Computed values

r2SCAN+rVV10 run on WMoO6 (P-6) finished: volume = 15 Å³/atom
r2SCAN run on Ba3GeO4(11-20) slab (R3m) finished: adsorption energy of whole NH3 in r2SCAN = -0.51 eV